| compound | system | theory | remark | initial-state Bader charge of Cu (no core hole) [e] | final-state Bader charge of Cu, including the core-hole charge [e] | difference between the highest and lowest initial-state Cu 2p3/2 shifts of like atoms [eV] |
|---|---|---|---|---|---|---|
| clean (111) surface of copper | surface Cu atom (bonded to 9 Cu, and to C and Co of the adsorbate; 0.1 Å above the adsorbate-free surface's top heavy atom; one of 6 alike) beside reacted Co2(CO)8 (split into 2 × C4CoO4 (on Cu)), θ = 1.14 nm⁻² | r2SCAN on r2SCAN+rVV10 geometries | other products may be lower | 0.07 | 0.56 | 0.12 |